DFT results

Within r2SCAN, Na2O6PtTe in P-31c is found to have a conduction-band effective mass of 2.00 m_0.

AcBa2NaSe4 in P2/m was studied in r2SCAN+rVV10, where its conduction-band effective mass equals 0.46 m_0.

Al2Te5 in C2/m was studied in r2SCAN+rVV10, where its conduction-band effective mass equals 0.45 m_0.

Within r2SCAN, Hf2Mg3N6Ti in C2/m is found to have a conduction-band effective mass of 0.50 m_0.